DFT results

| crystal | symmetry | case | functional | remark | substitutional energy [eV] |
|---|---|---|---|---|---|
| Sn$_{2}$Ge$_{2}$Si$_{3}$ | P1 | phosphorus dopant on a silicon site (site 5 of 6), on 1 of 12 sublattice sites | PBEsol | doubtful | 0.11 |
| Ti$_{2}$Sn$_{2}$S$_{5}$Se$_{3}$ | Cm | phosphorus dopant on a sulfur site (site 3 of 4), on 1 of 10 sublattice sites | PET-OMat-S (machine-learned potential) | - | 1.77 |
| monoclinic WO3 | P21/c | Cd substituting for W (site 2 of 2), 1 in 8 | r2SCAN | doubtful | 12.20 |
| Ba$_{3}$Cr$_{2}$S$_{6}$ | R$\bar{3}$c | cesium dopant on a barium site, on 1 of 12 sublattice sites | AM05 | not the ground state; doubtful: it includes the strain energy of another functional's geometry | 2.49 |
| wurtzite magnesium telluride | - | phosphorus dopant on a magnesium site, on 1 of 24 sublattice sites | HSE06 | doubtful: it includes the strain energy of another functional's geometry | 4.36 |
| infinite-layer SrCuO$_{2}$ | - | bismuth dopant on a copper site, on 1 of 8 sublattice sites | vdW-DF-cx | doubtful: it includes the strain energy of another functional's geometry | 0.10 |
| NbMo₂ReS₈ | No. 25 | Se_S (next to 1 Mo and 2 Re), on 1 of 16 sublattice sites | r2SCAN | doubtful: it includes the strain energy of another functional's geometry | 0.26 |
| InSnSb$_{2}$ | R$\bar{3}$m | gallium dopant on an indium site, on 1 of 7 sublattice sites | optB86b-vdW | doubtful: it includes the strain energy of another functional's geometry | 0.13 |